MoReS4 (space group Pm), sheet, 1 layer; PBE+D3(BJ); work function: 4.47 eV
ScVB2 (space group P21/m), (010) surface, 9.2 Å film; GGA-PBEsol; work function: 3.62 eV
Mg₂SnSiN₄ (space group I4̄, #82), (100) slab, 7.1 Å thick layer; DFT-LDA; work function: 5.77 eV
B2 RuAl (space group Pm-3m), (110) surface, 10.5 Å film; revPBE; work function: 4.62 eV
W₂MoSi₆ (space group C222, #21), (001) slab, 13.3 Å thick layer; GGA-PBEsol; work function: 4.35 eV
MoGeSi (space group I4mm, #107), (110) slab, 9.2 Å thick layer; GGA-PBEsol; work function: 4.32 eV
TiIrO₄ (space group Cmmm, #65), (100) slab, 12.8 Å thick layer; DFT-LDA; work function: 6.27 eV
TiCrAlC (space group P3̄m1, #164), (101̄0) slab, 7.7 Å thick layer; GGA-PBEsol (remark: doubtful); work function: 3.73 eV